Calculated properties

| crystal | space group | system | method | result |
|---|---|---|---|---|
| In2SbTe | P4/mmm, no. 123 | - | OFR2 | ΔHf -0.23 eV per atom |
| Ti4GaGe | P4/mmm, no. 123 | cell parameters taken from V4GaGe | HSE | calculated band gap Eg 0.00 eV |
| InGa2As2Sb | P3m1 | - | GGA-PBEsol | softest optical mode frequency at q = 0 (negative if unstable) 32.40 cm⁻¹; average κL at 300 K 7.191 W m⁻¹ K⁻¹; lattice contribution to the thermal conductivity normal to the c axis at 300 K 8.029 W m⁻¹ K⁻¹; lattice thermal conductivity parallel to c (300 K) 5.517 W m⁻¹ K⁻¹; orientation-averaged phonon thermal conductivity at 300 K for isotopically pure material 7.242 W m⁻¹ K⁻¹ |
| ZnCd3Se2Te2 | Cmm2, no. 35 | - | GGA-PBEsol | calculated band gap Eg 0.48 eV |